Calculated properties

finite-field PBEsol run on otherwise H-covered Si(110), those unreacted Si-H bonds that were held in place (7 per cell) around the step SiH2Cl2(g) → SiH2Cl* + Cl* (at two bonded surface atoms (bare Si and bare Ge)), 1.3 nm² cell (remark: not checked against measurements; the product may have lower forms; each bond is taken as a local mode) finished: ΣI_IR of their stretches (after the step, E ∥ surface normal) = 35 km/mol
rev-vdW-DF2 run on Co(acac)2 adsorbed on Co/Si-terminated CoSi(100) precovered with 1.9 acac per nm², 1.56 nm² cell, acac: acetylacetonate (remark: this method missed its lab check on clean surfaces; it binds differently on the clean surface) finished: adsorption energy penalty vs. the clean surface (positive = weaker binding) = 1.90 eV
hybrid DFT (HSE06) run on interstitial O near the interface of SiO2 on Si0.5Ge0.5(001) strained to Si, 8.6 Å into the Si0.5Ge0.5 from interface 1, bonded to 2 Si at charge 0, Fermi level at the VBM of Si0.5Ge0.5, against O2 molecules (remark: one site in one model; not converged with the cell's size; not checked against measurements) finished: ΔHf (q = 0) = -2.86 eV
r2SCAN+rVV10 run on perovskite-type BaTiO3 with 2 N and 1 vacancy, both on the O sublattice, per 8 formula units, lowest arrangement found, stress-free, space group P1 (remark: not checked against measurements) finished: effective CN of Ti atoms = 4.9, maximum Ti displacement from the ideal position = 0.25 angstrom, maximum O displacement from the ideal position = 0.22 angstrom, maximum N displacement from the ideal position = 0.10 angstrom
DFT (r2SCAN) run on IrSi (space group Pnma), interstitial Sn (remark: not checked against measurements; it pushes an atom of Si off its site) finished: solution energy of Sn relative to bulk Sn = 2.74 eV
PBEsol ΔSCF on r2SCAN+rVV10 geometries run on bare bixbyite In2O3(111), surface O atom (bonded to 3 In, and to B of the adsorbate; 0.2 Å above the adsorbate-free surface's top heavy atom) beside reacted BCl3 (split into BCl2 (on O) and Cl (on In)), coverage 0.56 per nm² (remark: its lab check passed, but had no case like this; other products may be lower) finished: O 1s binding energy (referenced to the vacuum level of the adsorbate-free surface, calibrated to one measured line) = 536.81 eV, oxygen 1s core-electron binding energy shift (ΔCEBE) from the same level in the substrate = 1.70 eV
r2SCAN+rVV10 run on amorphous InGaZnO4 slab bearing 6.9 OH per square nanometer of surface, band of the antisymmetric deformation of CH3 bonded to C (mixed with the scissor of CH2 bonded to C and N; 4 modes per cell) at the reacting site before the step O-H* + O-SiH2(NEt2)* → (O)2SiH2* + HNEt2 (earlier: SiH2(NEt2)2 binds at O-H and loses NEt2 as HNEt2), 1.2 nm² cell (remark: such values missed their lab check in r2SCAN+rVV10; one small patch, and a learned potential made the glass) finished: harmonic vibrational frequency (intensity-weighted average) = 1476 cm-1, harmonic band position after H → D exchange = 1064 cm-1
rev-vdW-DF2 run on reaction (EtCp)* → cyclo[C(CH2CH2)CHCHCHCH]* + H* on Al/Ru-terminated RuAl(110) finished: transition-state C–H bond length for the bond being broken = 1.55 angstrom, imaginary frequency of the transition state (magnitude, rigid slab) = 962 cm-1, transition-state net Bader charge of the adsorbate = -0.94 e, ZPE correction to the forward barrier = -0.14 eV
r2SCAN+rVV10 run on hydroxylated MgO(111), with 13.1 bridging OH per nm², band of the C-H stretch of CH3 bonded to N (the 3rd highest in wavenumber of 3 such; 6 modes per cell) at the reacting site after the step O-H* + Hf(NMe2)4 → O-Hf(NMe2)3* + HNMe2, 0.9 nm² cell (remark: not checked against measurements; the product may have lower forms) finished: absolute IR intensity A per cell (E-field perpendicular to the surface) = 10 km/mol
BEEF-vdW on rev-vdW-DF2 geometries run on bare rutile GeO2(110), ordered monolayer of the thiol C4H10S (R-SH → RS* + H*, R = butyl, H* on a surface anion), 4.2 molecules per nm², 3 per cell (remark: this kind of calculation missed its lab check; sensitive to the slab's thickness; such changes were mostly too negative; not every molecule is bonded to the surface; protons moved, so the layer isn't quite the equation's product) finished: coating-induced vacuum level shift without band bending = -1.58 eV
DFT (r2SCAN) run on hexagonal ZrB2 (zirconium diboride) (space group No. 191), Sb diffusion via vacancies, on Zr's site, paired with a vacancy of Zr (remark: not checked against measurements; an upper bound; activation energies built on it missed their lab check) finished: migration energy in the (001) plane = 4.83 eV, upper bound on the migration barrier for three-dimensional diffusion = 8.55 eV, maximum saddle-point energy of the dopant-moving jumps, with the lowest dopant–vacancy pair as zero = 0.73 eV
G0W0@ωB97X-D3(BJ)//ωB97X-D3(BJ) run on gaseous PHEt, name: ethylhydridophosphorus (remark: not checked against measurements) finished: binding energy of occupied level 1 counted down from the HOMO, degenerate levels counted once = 8.9 eV, binding energy of occupied level 2 counted down from the HOMO, degenerate levels counted once = 10.1 eV, binding energy of occupied level 3 counted down from the HOMO, degenerate levels counted once = 10.5 eV, binding energy of occupied level 4 counted down from the HOMO, degenerate levels counted once = 12.1 eV, binding energy of occupied level 5 counted down from the HOMO, degenerate levels counted once = 13.1 eV, binding energy of occupied level 6 counted down from the HOMO, degenerate levels counted once = 13.5 eV
PW6B95-D3(BJ)//ωB97X-D3(BJ) run on the gas-phase ligand exchange Sc(Me-amd)Cp2 + SiH2Cl2 → ScCp2Cl + SiH2ClN(C(CH3)(NCH3))(CH3), Me-amd: N,N'-dimethylacetamidinate (remark: not checked against measurements) finished: 298 K enthalpy of the transition structure for elementary step 2 of 2 on the singlet PES relative to infinitely separated reactants = 2.6 kJ/mol
r2SCAN molecular dynamics run on bare Si0.5Ge0.5(100)-p(2×2) with asymmetric dimers, one impact of a neutral 5 eV H atom, incident along the normal, aimed at a point 0.1 Å from the highest Si atom, on a line that passes 0.10 Å from Si 0.9 Å below the top and 1.97 Å from Ge 3.1 Å below the top, slab at 0 K, depths below the host's highest atom, negative above it (remark: one trajectory, not a mean) finished: Ek(slab) after 0.3 fs = 0.00 eV, Ek(slab) after 2.3 fs = 0.00 eV, Ek(slab) after 4.2 fs = 0.01 eV, Ek(slab) after 6 fs = 0.00 eV, Ek(slab) after 6.9 fs = 0.08 eV, Ek(slab) after 9.1 fs = 0.59 eV
r2SCAN+rVV10 run on amorphous-phase Ta2O5, one Kr atom, at one cell's lowest site, centred 2.58 Å from the nearest atom of the undisturbed glass, closest contact Kr to O 2.81 Å (remark: not checked against measurements; a learned potential made the glass) finished: incorporation energy relative to the isolated gas species (negative if bound) = 0.46 eV, zero-point energy (ZPE) contribution to the energy of solution = 0.02 eV
DFT (r2SCAN) run on diffusion of the interstitial H along the Σ11 (113)[1-10] symmetric tilt grain boundary in fluorite CoSi2 (remark: not checked against measurements) finished: segregation energy referenced to the identical defect in bulk CoSi2 (negative values favor segregation) = -0.51 eV
r2SCAN with HSE06 band edges run on alpha-niobium dioxide (space group No. 88), H interstitial, with the pure elements as reservoirs (remark: a lower state may be missing; not checked against measurements) finished: defect formation energy with EF halfway between the VBM and CBM = 0.52 eV, stable charge state q at midgap EF = 1 e
rev-vdW-DF2 run on H adatom on H-precovered (7.3 per nm²), Si-terminated tetragonal MoSi2(112), 1.65 nm² cell finished: q_ads (Bader) = -0.32 e, adsorption-induced work function shift Δφ = 0.03 eV, highest harmonic vibrational frequency of the adsorbate = 1732 cm-1
PBEsol ΔSCF on r2SCAN+rVV10 geometries run on bare In0.5Ga0.5As(110), Cl atom (bonded to Hf, and to Ga of the surface) of intact adsorbed HfCl4, coverage 0.69 per nm² (remark: not checked against measurements; the alloy is an ordered stand-in) finished: Cl 2p3/2 binding energy shift relative to Cl bonded to Hf in gas-phase HfCl4 = -2.38 eV
LAK on r2SCAN geometries run on indium zinc oxide (amorphous, 1 In per 2 Zn), O atom (bonded to 1 In and 3 Zn at 1.98 to 2.08 Å), defect-free, quenched sample 4 (remark: such values missed their lab check; a learned potential made the glass) finished: ¹⁷O quadrupole coupling constant (C_Q) = 3.38 MHz
RPBE//rev-vdW-DF2 run on the reaction Al(N(CH3)2)2(iPr-amd)* → Al(N(CH3)2)2* + iPr-amd* on Al-terminated NiAl(100), iPr-amd: N,N'-diisopropylacetamidinate finished: ETS − EIS, with the adsorbed reactant as initial state = 0.44 eV, ETS − E(gas-phase reactant) = 0.48 eV
binary-encounter-Bethe (BEB) theory on G0W0 levels//ωB97X-D3(BJ) run on gaseous Mg(CF3)2, name: bis(trifluoromethyl)magnesium (remark: not checked against measurements) finished: electron-impact total ionization cross section (TICS) at 12 eV = 0.0718 Å², electron-impact total ionization cross section (TICS) at 15 eV = 0.467 Å², electron-impact total ionization cross section (TICS) at 20 eV = 2.15 Å², electron-impact total ionization cross section (TICS) at 30 eV = 5.96 Å², electron-impact total ionization cross section (TICS) at 50 eV = 10.1 Å², electron-impact total ionization cross section (TICS) at 70 eV = 11.8 Å²
ωB97M-V/C-PCM//B3LYP-D4 run on aqueous Si-N scission with F⁻ as the etching species (SiF3-NHCH3 cluster for SiCN), 3 further explicit waters, etchant at 1 mol/L, associative path (remark: this method missed its lab check; the change with temperature is unreliable; ωB97M-V's Si-N barriers are far below those from measured etch rates) finished: per-bond log10 TST rate (rate in s⁻¹) for 1 M etchant at T = 80 °C = 6.8
PBEsol ΔSCF on r2SCAN geometries run on monoclinic zirconia (space group No. 14), complex formed by Ca incorporated on the Zr sublattice and a F interstitial, charge -3, atom: Ca with 7 O at 2.25 to 2.48 Å and 1 F at 2.47 Å, part of the defect (remark: such values missed their lab check, which had only other elements) finished: Ca 2p core-level binding energy shift relative to substitutional Ca on the Zr site in charge state -2 = 0.21 eV